Relaxed structures from a DFT study of the reaction O-SiMe(OMe)2* + H2O → O-SiMe(OH)(OMe)* + MeOH (co-reactant's ligand exchange; following O-H* + SiMe(OMe)3 → O-SiMe(OMe)2* + MeOH; the grafted Si is bonded to one O of the surface) on α-cristobalite SiO2(101) with 4.9 single silanols per nm²

They can include metastable forms, forms that only their symmetry keeps from distorting, and reference structures, such as a clean host or a free molecule. Many lattices were held, and may come from another functional. Learned potentials proposed many of the starting structures, and made any amorphous part.

A slab (3 C, 26 H, 67 O and 33 Si atoms), relaxed in r2SCAN+rVV10 with the first 40 atoms held:
129
Lattice="12.8567 0 0 -2.0524 12.6918 0 0 0 25" pbc="T T F"
H 7.08 2.814 6
H 3.353 5.987 6
H -0.375 9.16 6
H 8.755 12.333 6
H 1.73 0.184 6.474
H 10.859 3.357 6.474
H 7.132 6.53 6.474
H 3.405 9.703 6.474
O 5.86 1.102 7.332
O 2.133 4.275 7.332
O 11.262 7.448 7.332
O 7.535 10.621 7.332
Si 6.589 2.542 7.355
Si 2.862 5.715 7.355
Si -0.866 8.888 7.355
Si 8.264 12.061 7.355
Si 2.254 0.294 7.843
O 9.266 0.518 7.774
Si 11.383 3.467 7.843
O 5.539 3.691 7.774
Si 7.656 6.64 7.843
O 1.812 6.864 7.774
Si 3.929 9.813 7.843
O 10.942 10.037 7.774
O 0 2.816 7.898
O 9.129 5.989 7.898
O 5.402 9.162 7.898
O 1.675 12.335 7.898
Si 5.232 0.017 8.345
O 2.383 1.84 8.29
Si 1.505 3.19 8.345
O 11.512 5.013 8.29
Si 10.634 6.363 8.345
O 7.785 8.186 8.29
Si 6.907 9.536 8.345
O 4.058 11.358 8.29
O 7.806 2.577 8.414
O 4.078 5.75 8.414
O 0.351 8.923 8.414
O 9.48 12.096 8.414
Si 10.776 11.24 8.843
Si 9.111 1.722 8.852
O 10.41 2.679 8.865
Si 5.377 4.892 8.858
O 6.681 5.847 8.865
Si 1.645 8.064 8.851
O 2.954 9.015 8.87
O -0.771 12.186 8.87
O 5.259 0.62 9.85
O 1.548 3.857 9.806
O 10.689 7.014 9.817
O 6.924 10.132 9.851
O 1.386 7.493 10.339
O 10.513 10.67 10.328
O 8.963 1.154 10.359
O 5.198 4.31 10.356
O 0.206 2.091 11.197
Si 0.918 3.546 11.248
O 9.251 5.31 11.189
Si 4.663 0.351 11.327
Si 10.038 6.722 11.256
Si 6.325 9.891 11.332
O 1.859 11.606 11.313
O 5.532 8.487 11.371
O -0.159 4.692 11.612
O 9.013 7.913 11.621
O 3.625 1.53 11.708
O 5.339 11.115 11.702
Si -1.75 10.826 11.82
Si 9.486 1.37 11.879
Si 5.699 4.503 11.889
O 3.415 6.97 11.92
Si 1.943 7.61 11.853
O -0.29 10.146 11.869
O 10.963 0.757 12.113
O 7.185 3.898 12.092
O 9.591 2.934 12.27
O 2.1 3.605 12.341
Si 8.723 4.293 12.343
O 5.799 6.057 12.302
O 2.057 9.157 12.33
Si 1.206 10.528 12.325
O -1.585 12.372 12.257
O 5.836 0.362 12.444
Si 12.523 1.082 12.353
O 11.198 6.721 12.382
Si 4.899 7.403 12.409
O 7.526 9.905 12.427
Si -0.36 5.829 12.748
O 8.452 0.598 12.843
Si 3.384 2.724 12.785
O 4.688 3.679 12.848
O 0.933 6.798 12.832
Si 8.853 9.045 12.762
O 10.118 10.046 12.833
Si 5.15 12.269 12.826
O -0.08 1.782 13.805
O 8.921 5.026 13.793
O 1.168 11.173 13.805
O 4.783 7.954 13.902
H 0.85 1.818 14.09
H 9.824 4.993 14.144
O 2.936 2.136 14.225
O -0.72 5.116 14.17
H 8.648 7.37 14.227
O 8.688 8.336 14.224
H -0.397 4.215 14.294
O 5.096 11.657 14.326
H 5.45 8.469 14.43
H 3.451 1.41 14.645
H 4.326 11.147 14.653
H 6.25 10.286 15.074
H 7.274 9.118 15.178
H 2.665 8.379 15.343
Si 1.654 11.306 15.337
O 6.373 9.389 15.428
O 4.212 0.174 15.465
O 3.002 10.42 15.619
C 2.99 9.071 16.121
H -0.081 9.878 16.329
H -0.568 11.572 16.288
H 4.008 8.821 16.41
H 6.038 0.233 16.453
C 5.03 0.642 16.545
H 5.07 1.73 16.479
C 0.274 10.901 16.481
H 2.331 9.003 16.991
H 4.602 0.359 17.512
H 0.56 11.008 17.531

A slab (3 C, 26 H, 67 O and 33 Si atoms), relaxed in r2SCAN+rVV10 with the first 40 atoms held:
129
Lattice="12.8567 0 0 -2.0524 12.6918 0 0 0 25" pbc="T T F"
H 7.08 2.814 6
H 3.353 5.987 6
H -0.375 9.16 6
H 8.755 12.333 6
H 1.73 0.184 6.474
H 10.859 3.357 6.474
H 7.132 6.53 6.474
H 3.405 9.703 6.474
O 5.86 1.102 7.332
O 2.133 4.275 7.332
O 11.262 7.448 7.332
O 7.535 10.621 7.332
Si 6.589 2.542 7.355
Si 2.862 5.715 7.355
Si -0.866 8.888 7.355
Si 8.264 12.061 7.355
Si 2.254 0.294 7.843
O 9.266 0.518 7.774
Si 11.383 3.467 7.843
O 5.539 3.691 7.774
Si 7.656 6.64 7.843
O 1.812 6.864 7.774
Si 3.929 9.813 7.843
O 10.942 10.037 7.774
O 0 2.816 7.898
O 9.129 5.989 7.898
O 5.402 9.162 7.898
O 1.675 12.335 7.898
Si 5.232 0.017 8.345
O 2.383 1.84 8.29
Si 1.505 3.19 8.345
O 11.512 5.013 8.29
Si 10.634 6.363 8.345
O 7.785 8.186 8.29
Si 6.907 9.536 8.345
O 4.058 11.358 8.29
O 7.806 2.577 8.414
O 4.078 5.75 8.414
O 0.351 8.923 8.414
O 9.48 12.096 8.414
Si 1.644 8.063 8.847
Si 10.778 11.239 8.845
Si 9.11 1.722 8.852
O 10.41 2.679 8.864
Si 5.378 4.891 8.857
O 6.68 5.849 8.865
O 2.953 9.014 8.87
O -0.771 12.189 8.869
O 5.265 0.648 9.832
O 1.56 3.841 9.817
O 10.679 7.022 9.816
O 6.894 10.131 9.853
O 1.374 7.473 10.324
O 10.547 10.666 10.337
O 8.968 1.149 10.357
O 5.205 4.302 10.351
O 0.208 2.089 11.207
O 9.262 5.322 11.201
Si 4.665 0.376 11.302
Si 0.931 3.537 11.264
Si 10.047 6.735 11.266
O 1.905 11.611 11.293
Si 6.339 9.914 11.357
O 5.56 8.508 11.46
O -0.136 4.691 11.629
O 3.601 1.532 11.675
O 9.025 7.919 11.657
O 3.439 6.943 11.846
Si 1.969 7.593 11.821
Si -1.71 10.824 11.829
O 5.354 11.135 11.751
Si 9.503 1.374 11.872
Si 5.717 4.495 11.88
O -0.24 10.166 11.895
O 10.972 0.745 12.107
O 7.202 3.885 12.077
O 9.619 2.94 12.249
Si 8.737 4.291 12.342
O 5.816 6.047 12.294
O 2.109 9.145 12.267
Si 1.277 10.523 12.311
O -1.563 12.374 12.263
O 5.852 0.454 12.398
Si 12.529 1.073 12.357
O 2.097 3.573 12.383
O 11.226 6.733 12.373
Si 4.893 7.378 12.427
O 7.581 9.975 12.4
O 8.467 0.62 12.849
Si 3.405 2.707 12.781
O 4.704 3.664 12.834
Si -0.334 5.843 12.75
O 0.967 6.803 12.824
Si 8.87 9.076 12.775
O 10.168 10.037 12.845
Si 5.135 12.331 12.817
O -0.085 1.761 13.818
O 8.919 5 13.802
O 1.335 11.151 13.792
O 4.698 7.842 13.938
H 0.841 1.79 14.109
O 3.03 2.073 14.23
H 9.821 4.988 14.155
O -0.699 5.155 14.183
H -0.36 4.265 14.333
H 8.579 7.459 14.294
O 8.637 8.422 14.251
O 4.925 11.742 14.32
H 5.295 8.433 14.479
H 3.623 1.402 14.621
H 4.1 12.008 14.761
H 2.567 8.447 15.025
H 7.076 9.302 15.121
H 5.878 10.312 15.084
O 6.152 9.428 15.389
Si 1.488 11.358 15.384
O 4.476 0.04 15.499
H -0.739 12.36 15.63
C 2.186 8.809 15.982
H 1.125 8.552 16.085
O 2.393 10.22 16.092
H -0.75 10.652 16.06
C -0.172 11.578 16.144
H 5.532 1.397 16.618
C 4.903 0.523 16.788
H 2.746 8.328 16.785
H -0.111 11.833 17.205
H 3.424 12.443 17.307
H 4.04 0.812 17.393

A slab (3 C, 26 H, 67 O and 33 Si atoms), relaxed in r2SCAN+rVV10 with the first 40 atoms held:
129
Lattice="12.8567 0 0 -2.0524 12.6918 0 0 0 25" pbc="T T F"
H 7.08 2.814 6
H 3.353 5.987 6
H -0.375 9.16 6
H 8.755 12.333 6
H 1.73 0.184 6.474
H 10.859 3.357 6.474
H 7.132 6.53 6.474
H 3.405 9.703 6.474
O 5.86 1.102 7.332
O 2.133 4.275 7.332
O 11.262 7.448 7.332
O 7.535 10.621 7.332
Si 6.589 2.542 7.355
Si 2.862 5.715 7.355
Si -0.866 8.888 7.355
Si 8.264 12.061 7.355
Si 2.254 0.294 7.843
O 9.266 0.518 7.774
Si 11.383 3.467 7.843
O 5.539 3.691 7.774
Si 7.656 6.64 7.843
O 1.812 6.864 7.774
Si 3.929 9.813 7.843
O 10.942 10.037 7.774
O 0 2.816 7.898
O 9.129 5.989 7.898
O 5.402 9.162 7.898
O 1.675 12.335 7.898
Si 5.232 0.017 8.345
O 2.383 1.84 8.29
Si 1.505 3.19 8.345
O 11.512 5.013 8.29
Si 10.634 6.363 8.345
O 7.785 8.186 8.29
Si 6.907 9.536 8.345
O 4.058 11.358 8.29
O 7.806 2.577 8.414
O 4.078 5.75 8.414
O 0.351 8.923 8.414
O 9.48 12.096 8.414
Si 9.102 1.719 8.844
Si 5.382 4.892 8.847
Si 10.772 11.237 8.849
O 10.411 2.669 8.867
O 6.681 5.851 8.866
Si 1.653 8.067 8.854
O 2.954 9.024 8.867
O -0.774 12.186 8.87
O 5.259 0.636 9.844
O 1.515 3.784 9.848
O 10.703 7.025 9.813
O 6.935 10.187 9.821
O 8.859 1.141 10.326
O 5.222 4.292 10.339
O 10.509 10.648 10.328
O 1.491 7.493 10.36
O 9.361 5.266 11.188
O 5.534 8.503 11.242
Si 4.671 0.379 11.325
Si 0.958 3.559 11.345
Si 10.071 6.717 11.258
Si 6.316 9.921 11.283
O 1.794 11.675 11.293
O 0.235 2.121 11.464
O 8.993 7.862 11.618
O 3.673 1.587 11.732
O -0.07 4.752 11.704
O 5.303 11.107 11.678
Si 9.472 1.299 11.814
Si 5.794 4.515 11.839
Si 11.074 10.785 11.836
O 10.93 0.615 11.852
Si 2.004 7.687 11.884
O -0.304 10.13 11.878
O 7.269 3.897 12.037
O 3.478 7.071 12.112
O 9.653 2.855 12.22
O 5.894 6.083 12.192
Si 8.82 4.232 12.318
O 2.096 9.251 12.298
Si 1.179 10.582 12.308
O -1.633 12.324 12.294
O 5.839 0.357 12.44
Si 12.401 0.995 12.412
O 2.191 3.661 12.393
O 11.232 6.766 12.382
Si 5.031 7.438 12.356
O 7.51 9.908 12.373
Si 8.793 9.006 12.748
O 8.458 0.566 12.828
Si 3.494 2.79 12.796
O 4.793 3.745 12.844
Si -0.31 5.922 12.803
O 10.099 9.959 12.832
Si 5.147 12.246 12.828
O 0.974 6.91 12.861
O 9.018 4.922 13.787
O 5.231 8.049 13.849
O 1.139 11.223 13.79
O 12.252 1.464 13.942
H 9.919 4.881 14.141
H 6.144 8.218 14.124
O 8.432 8.296 14.171
O 3.176 2.251 14.299
O -0.663 5.307 14.26
H 8.726 7.382 14.277
O 5.09 11.643 14.319
H -0.031 2.119 14.38
H -0.041 4.658 14.646
H 4.401 11.017 14.601
H 3.624 1.452 14.668
H 1.819 2.962 15.021
H 2.175 8.453 15.031
O 0.929 3.293 15.3
Si 1.658 11.302 15.314
O 4.277 0.145 15.487
O 2.955 10.328 15.552
H 3.791 8.468 15.751
C 2.804 8.92 15.797
H 0.862 3.132 16.246
H 6.173 0.102 16.336
H -0.082 9.903 16.336
H -0.567 11.595 16.264
C 5.19 0.535 16.525
H 5.262 1.623 16.503
C 0.276 10.929 16.468
H 2.358 8.757 16.782
H 4.821 0.219 17.506
H 0.568 11.053 17.514

A slab (2 C, 22 H, 66 O and 33 Si atoms), relaxed in r2SCAN+rVV10 with the first 40 atoms held:
123
Lattice="12.8567 0 0 -2.0524 12.6918 0 0 0 25" pbc="T T F"
H 7.08 2.814 6
H 3.353 5.987 6
H -0.375 9.16 6
H 8.755 12.333 6
H 1.73 0.184 6.474
H 10.859 3.357 6.474
H 7.132 6.53 6.474
H 3.405 9.703 6.474
O 5.86 1.102 7.332
O 2.133 4.275 7.332
O 11.262 7.448 7.332
O 7.535 10.621 7.332
Si 6.589 2.542 7.355
Si 2.862 5.715 7.355
Si -0.866 8.888 7.355
Si 8.264 12.061 7.355
Si 2.254 0.294 7.843
O 9.266 0.518 7.774
Si 11.383 3.467 7.843
O 5.539 3.691 7.774
Si 7.656 6.64 7.843
O 1.812 6.864 7.774
Si 3.929 9.813 7.843
O 10.942 10.037 7.774
O 0 2.816 7.898
O 9.129 5.989 7.898
O 5.402 9.162 7.898
O 1.675 12.335 7.898
Si 5.232 0.017 8.345
O 2.383 1.84 8.29
Si 1.505 3.19 8.345
O 11.512 5.013 8.29
Si 10.634 6.363 8.345
O 7.785 8.186 8.29
Si 6.907 9.536 8.345
O 4.058 11.358 8.29
O 7.806 2.577 8.414
O 4.078 5.75 8.414
O 0.351 8.923 8.414
O 9.48 12.096 8.414
Si 10.772 11.237 8.848
Si 9.11 1.721 8.852
O 10.41 2.678 8.864
Si 5.378 4.892 8.853
O 6.68 5.849 8.865
Si 1.651 8.065 8.854
O 2.954 9.022 8.868
O -0.772 12.183 8.87
O 5.244 0.63 9.841
O 1.545 3.831 9.823
O 10.686 7.014 9.817
O 6.908 10.181 9.827
O 5.194 4.303 10.346
O 10.488 10.661 10.328
O 8.951 1.151 10.355
O 1.47 7.488 10.355
O 0.17 2.1 11.232
O 9.236 5.315 11.187
Si 4.62 0.39 11.31
Si 0.904 3.545 11.27
Si 10.015 6.733 11.25
O 5.497 8.504 11.258
Si 6.284 9.919 11.291
O 1.779 11.666 11.314
O -0.149 4.723 11.614
O 8.983 7.921 11.595
O 3.611 1.598 11.669
O 5.272 11.11 11.696
Si 11.05 10.805 11.835
Si 9.459 1.369 11.88
Si 5.697 4.512 11.873
Si 1.947 7.672 11.892
O -0.338 10.141 11.883
O 10.927 0.749 12.126
O 7.176 3.902 12.097
O 3.426 7.076 12.131
O 5.816 6.079 12.239
O 9.576 2.934 12.264
Si 8.716 4.297 12.343
O 2.034 9.232 12.314
Si 1.145 10.582 12.336
O -1.637 12.354 12.264
O 5.804 0.405 12.412
Si 12.486 1.071 12.373
O 2.064 3.595 12.394
O 11.173 6.735 12.381
Si 4.975 7.45 12.379
O 7.473 9.926 12.385
Si -0.37 5.863 12.745
O 8.405 0.605 12.83
Si 3.384 2.746 12.797
O 4.666 3.735 12.844
O 0.905 6.857 12.831
Si 8.768 9.035 12.752
O 10.058 10.012 12.84
Si 5.1 12.283 12.802
O -0.118 1.752 13.834
O 8.922 5.025 13.792
O 1.093 11.211 13.815
O 5.172 8.094 13.859
H 0.801 1.748 14.143
O 3.027 2.11 14.241
H 9.819 4.967 14.155
O -0.722 5.161 14.174
H 8.685 7.37 14.242
H 6.084 8.201 14.166
O 8.422 8.296 14.161
H -0.359 4.282 14.331
O 4.954 11.733 14.321
H 4.472 10.915 14.532
H 3.655 1.488 14.667
H 1.7 8.567 14.997
H 5.519 0.074 15.119
Si 1.737 11.388 15.302
O 4.583 0.13 15.381
H 3.378 8.239 15.474
O 2.879 10.227 15.509
C 2.504 8.852 15.686
H -0.293 12.216 16.361
H -0.222 10.458 16.451
C 0.377 11.369 16.533
H 2.173 8.685 16.715
H 0.76 11.444 17.553

A slab (2 C, 22 H, 66 O and 33 Si atoms), relaxed in r2SCAN+rVV10 with the first 40 atoms held:
123
Lattice="12.8567 0 0 -2.0524 12.6918 0 0 0 25" pbc="T T F"
H 7.08 2.814 6
H 3.353 5.987 6
H -0.375 9.16 6
H 8.755 12.333 6
H 1.73 0.184 6.474
H 10.859 3.357 6.474
H 7.132 6.53 6.474
H 3.405 9.703 6.474
O 5.86 1.102 7.332
O 2.133 4.275 7.332
O 11.262 7.448 7.332
O 7.535 10.621 7.332
Si 6.589 2.542 7.355
Si 2.862 5.715 7.355
Si -0.866 8.888 7.355
Si 8.264 12.061 7.355
Si 2.254 0.294 7.843
O 9.266 0.518 7.774
Si 11.383 3.467 7.843
O 5.539 3.691 7.774
Si 7.656 6.64 7.843
O 1.812 6.864 7.774
Si 3.929 9.813 7.843
O 10.942 10.037 7.774
O 0 2.816 7.898
O 9.129 5.989 7.898
O 5.402 9.162 7.898
O 1.675 12.335 7.898
Si 5.232 0.017 8.345
O 2.383 1.84 8.29
Si 1.505 3.19 8.345
O 11.512 5.013 8.29
Si 10.634 6.363 8.345
O 7.785 8.186 8.29
Si 6.907 9.536 8.345
O 4.058 11.358 8.29
O 7.806 2.577 8.414
O 4.078 5.75 8.414
O 0.351 8.923 8.414
O 9.48 12.096 8.414
Si 10.774 11.238 8.849
Si 9.109 1.72 8.853
O 10.409 2.677 8.865
Si 5.379 4.893 8.853
O 6.681 5.85 8.865
Si 1.651 8.064 8.854
O 2.953 9.022 8.867
O -0.772 12.185 8.869
O 5.231 0.628 9.842
O 1.543 3.833 9.823
O 10.676 7.015 9.817
O 6.921 10.187 9.823
O 1.47 7.476 10.35
O 10.504 10.664 10.333
O 8.944 1.149 10.356
O 5.2 4.318 10.353
O 0.163 2.109 11.232
O 9.234 5.32 11.2
O 5.482 8.514 11.232
Si 4.608 0.413 11.315
Si 0.896 3.556 11.269
Si 10.009 6.741 11.253
Si 6.275 9.926 11.273
O 1.773 11.688 11.359
O -0.16 4.733 11.609
O 8.976 7.931 11.597
O 3.606 1.627 11.665
O 5.261 11.124 11.659
Si 11.054 10.816 11.846
Si 9.451 1.363 11.881
Si 5.697 4.533 11.881
Si 1.944 7.67 11.887
O -0.336 10.154 11.926
O 10.922 0.75 12.123
O 7.17 3.918 12.115
O 3.427 7.081 12.134
O 9.559 2.927 12.267
O 5.821 6.102 12.25
O 2.041 9.233 12.285
O -1.639 12.367 12.272
O 5.812 0.46 12.399
Si 12.479 1.082 12.373
O 2.051 3.611 12.398
Si 8.716 4.3 12.356
O 11.17 6.753 12.38
Si 4.972 7.469 12.368
O 7.449 9.932 12.386
Si 1.156 10.582 12.372
Si -0.377 5.873 12.742
Si 8.755 9.05 12.748
O 8.406 0.581 12.834
Si 3.379 2.771 12.8
O 4.655 3.766 12.847
O 0.906 6.857 12.827
O 10.04 10.031 12.838
Si 5.076 12.29 12.766
O -0.136 1.769 13.832
O 8.937 5.017 13.806
O 5.196 8.157 13.832
O 1.165 11.152 13.862
H 0.783 1.771 14.142
O 3.029 2.132 14.242
H 9.838 4.962 14.158
O -0.743 5.171 14.166
H 6.107 8.131 14.163
O 8.395 8.321 14.16
O 4.803 11.652 14.244
H -0.352 4.309 14.349
H 8.723 7.421 14.285
H 4.946 10.704 14.353
H 3.656 1.517 14.684
H 2.898 9.232 14.768
H 3.296 12.592 15.164
Si 1.335 11.558 15.433
O 4.453 0.128 15.466
H -1.078 11.497 15.831
H 1.588 0.465 15.906
C 2.882 9.364 15.854
H 3.863 9.719 16.19
C -0.246 12.12 16.171
H 2.689 8.396 16.319
O 1.863 10.267 16.261
H -0.199 12.056 17.26

A slab (2 C, 22 H, 66 O and 33 Si atoms), relaxed in r2SCAN+rVV10 with the first 40 atoms held:
123
Lattice="12.8567 0 0 -2.0524 12.6918 0 0 0 25" pbc="T T F"
H 7.08 2.814 6
H 3.353 5.987 6
H -0.375 9.16 6
H 8.755 12.333 6
H 1.73 0.184 6.474
H 10.859 3.357 6.474
H 7.132 6.53 6.474
H 3.405 9.703 6.474
O 5.86 1.102 7.332
O 2.133 4.275 7.332
O 11.262 7.448 7.332
O 7.535 10.621 7.332
Si 6.589 2.542 7.355
Si 2.862 5.715 7.355
Si -0.866 8.888 7.355
Si 8.264 12.061 7.355
Si 2.254 0.294 7.843
O 9.266 0.518 7.774
Si 11.383 3.467 7.843
O 5.539 3.691 7.774
Si 7.656 6.64 7.843
O 1.812 6.864 7.774
Si 3.929 9.813 7.843
O 10.942 10.037 7.774
O 0 2.816 7.898
O 9.129 5.989 7.898
O 5.402 9.162 7.898
O 1.675 12.335 7.898
Si 5.232 0.017 8.345
O 2.383 1.84 8.29
Si 1.505 3.19 8.345
O 11.512 5.013 8.29
Si 10.634 6.363 8.345
O 7.785 8.186 8.29
Si 6.907 9.536 8.345
O 4.058 11.358 8.29
O 7.806 2.577 8.414
O 4.078 5.75 8.414
O 0.351 8.923 8.414
O 9.48 12.096 8.414
Si 9.112 1.722 8.848
Si 1.646 8.065 8.848
Si 10.772 11.237 8.847
O 10.41 2.681 8.862
Si 5.378 4.893 8.858
O 6.68 5.849 8.865
O 2.955 9.015 8.871
O -0.771 12.182 8.87
O 1.556 3.835 9.821
O 10.693 7.019 9.814
O 6.911 10.146 9.842
O 5.265 0.61 9.852
O 8.965 1.151 10.347
O 1.407 7.48 10.337
O 10.481 10.664 10.326
O 5.195 4.334 10.366
O 0.217 2.063 11.209
O 9.225 5.325 11.167
Si 10.022 6.731 11.244
Si 4.661 0.341 11.326
Si 0.93 3.516 11.267
O 5.512 8.505 11.348
Si 6.31 9.92 11.323
O 1.827 11.609 11.303
O -0.144 4.669 11.628
O 9 7.922 11.601
O 3.63 1.533 11.685
O 5.326 11.138 11.701
O -0.322 10.12 11.83
Si 11.066 10.793 11.825
Si 9.484 1.387 11.864
Si 5.694 4.511 11.9
Si 1.918 7.616 11.861
O 3.4 7.001 12.003
O 10.951 0.758 12.105
O 7.181 3.915 12.101
O 9.605 2.957 12.231
Si 8.726 4.305 12.329
O 5.783 6.071 12.33
O 2.034 9.166 12.325
Si 1.161 10.529 12.301
O -1.615 12.337 12.271
Si 12.512 1.058 12.36
O 2.098 3.563 12.382
O 11.181 6.701 12.373
Si 4.904 7.426 12.392
O 7.507 9.918 12.41
O 5.815 0.35 12.456
Si -0.376 5.815 12.747
O 8.426 0.657 12.82
Si 3.402 2.692 12.798
O 0.907 6.802 12.828
Si 8.802 9.025 12.773
O 10.094 10.001 12.845
Si 5.157 12.292 12.841
O 4.683 3.683 12.852
O -0.099 1.758 13.814
O 8.939 5.03 13.779
O 1.097 11.139 13.792
O 4.859 8.065 13.897
H 0.82 1.749 14.129
H 9.838 4.974 14.137
O 3.017 2.059 14.239
O -0.735 5.118 14.176
H 8.686 7.334 14.221
O 8.514 8.284 14.188
H -0.406 4.22 14.312
H 5.702 8.319 14.292
O 5.165 11.719 14.339
H 3.519 1.311 14.621
H 4.456 11.121 14.65
H 3.272 9.344 14.831
O 3.162 10.207 15.255
Si 1.756 11.061 15.267
O 2.171 12.619 15.571
H 0.333 9.337 16.256
H 6.1 0.06 16.455
C 0.561 10.382 16.485
H -0.377 10.942 16.457
C 5.063 0.341 16.655
H 4.992 1.427 16.73
H 0.955 10.419 17.503
H 2.679 12.591 17.599

A slab (2 C, 22 H, 66 O and 33 Si atoms), relaxed in r2SCAN+rVV10 with the first 40 atoms held:
123
Lattice="12.8567 0 0 -2.0524 12.6918 0 0 0 25" pbc="T T F"
H 7.08 2.814 6
H 3.353 5.987 6
H -0.375 9.16 6
H 8.755 12.333 6
H 1.73 0.184 6.474
H 10.859 3.357 6.474
H 7.132 6.53 6.474
H 3.405 9.703 6.474
O 5.86 1.102 7.332
O 2.133 4.275 7.332
O 11.262 7.448 7.332
O 7.535 10.621 7.332
Si 6.589 2.542 7.355
Si 2.862 5.715 7.355
Si -0.866 8.888 7.355
Si 8.264 12.061 7.355
Si 2.254 0.294 7.843
O 9.266 0.518 7.774
Si 11.383 3.467 7.843
O 5.539 3.691 7.774
Si 7.656 6.64 7.843
O 1.812 6.864 7.774
Si 3.929 9.813 7.843
O 10.942 10.037 7.774
O 0 2.816 7.898
O 9.129 5.989 7.898
O 5.402 9.162 7.898
O 1.675 12.335 7.898
Si 5.232 0.017 8.345
O 2.383 1.84 8.29
Si 1.505 3.19 8.345
O 11.512 5.013 8.29
Si 10.634 6.363 8.345
O 7.785 8.186 8.29
Si 6.907 9.536 8.345
O 4.058 11.358 8.29
O 7.806 2.577 8.414
O 4.078 5.75 8.414
O 0.351 8.923 8.414
O 9.48 12.096 8.414
Si 10.772 11.237 8.847
Si 9.11 1.721 8.851
O 10.409 2.679 8.865
Si 5.379 4.891 8.852
O 6.68 5.849 8.866
Si 1.652 8.066 8.854
O 2.954 9.023 8.868
O -0.772 12.184 8.871
O 5.244 0.63 9.841
O 1.542 3.833 9.823
O 10.685 7.014 9.817
O 6.907 10.182 9.827
O 5.195 4.299 10.345
O 10.492 10.658 10.327
O 8.954 1.148 10.353
O 1.472 7.49 10.356
O 0.169 2.105 11.238
O 9.233 5.32 11.189
Si 4.621 0.392 11.311
Si 0.903 3.549 11.271
Si 10.015 6.736 11.251
O 5.5 8.506 11.263
Si 6.285 9.923 11.292
O 1.78 11.667 11.317
O -0.149 4.728 11.618
O 8.984 7.926 11.596
O 3.61 1.598 11.672
O 5.272 11.114 11.7
Si 11.054 10.806 11.834
Si 9.462 1.37 11.877
Si 5.699 4.51 11.871
Si 1.951 7.674 11.893
O -0.335 10.14 11.888
O 10.929 0.749 12.13
O 7.176 3.898 12.096
O 3.428 7.075 12.135
O 5.819 6.077 12.233
O 9.58 2.936 12.255
Si 8.717 4.296 12.342
O 2.038 9.233 12.317
Si 1.148 10.582 12.338
O -1.632 12.356 12.258
O 5.803 0.408 12.415
Si 12.488 1.07 12.375
O 2.066 3.603 12.391
O 11.172 6.739 12.382
Si 4.979 7.447 12.381
O 7.476 9.933 12.385
Si -0.37 5.869 12.746
O 8.406 0.612 12.829
Si 3.384 2.751 12.796
O 4.668 3.735 12.844
O 0.907 6.861 12.832
Si 8.771 9.042 12.751
O 10.061 10.016 12.841
Si 5.102 12.288 12.805
O -0.114 1.742 13.838
O 8.922 5.016 13.794
O 1.099 11.21 13.819
O 5.179 8.082 13.864
H 0.808 1.745 14.142
O 3.02 2.12 14.241
H 9.819 4.96 14.155
O -0.724 5.174 14.178
H 8.69 7.381 14.248
H 6.092 8.201 14.164
O 8.421 8.305 14.161
O 4.963 11.747 14.325
H -0.335 4.311 14.358
H 4.459 10.945 14.553
H 3.647 1.497 14.668
H 1.781 8.571 15.012
H 5.51 0.117 15.116
Si 1.749 11.402 15.3
O 4.572 0.157 15.375
H 3.453 8.287 15.528
O 2.916 10.265 15.504
C 2.564 8.888 15.709
H -0.302 12.17 16.368
H -0.163 10.417 16.475
C 0.402 11.351 16.542
H 2.217 8.739 16.736
H 0.791 11.45 17.558
